Computed values

According to PBEsol, O at a vacancy of Si near Si on Ti's site in Ti5Si3 in P63/mcm (replacing one 4d Ti atom) (remark: not checked against measurements; probably only metastable against splitting into two defects) has a formation energy relative to that of interstitial O next to a vacancy of Ti, vacancy on the 4d Ti site of -0.39 eV.